InCrCl6 (C2) by HSE06, on the structure from r²SCAN => electronic permittivity 3.20
Tl₅Hg₂Te₅ (C2/m, #12) by r²SCAN+rVV10 => energy of formation -0.25 eV per atom
ZrTaO₄(010) slab (P2₁/c, #14) by r²SCAN => surface energy 0.92 J/m²
thortveitite-type In₂Ge₂O₇ by AMSET without the carriers' screening of phonons (r²SCAN's bands fitted to HSE06's, with spin-orbit coupling) => mobility of electrons at 900 K by AMSET 7 cm²/(V s), peak power factor with electrons at 900 K by AMSET 1.4 μW/(cm K²), Seebeck coefficient with 10¹⁹ electrons per cm³ at 900 K by AMSET -282 μV/K, peak figure of merit with electrons at 900 K for an assumed lattice 0.11, mobility of electrons at 900 K by AMSET along the second-best axis 6 cm²/(V s), rate at which polar phonons scatter electrons in the pure crystal at 900 K 856.4 per ps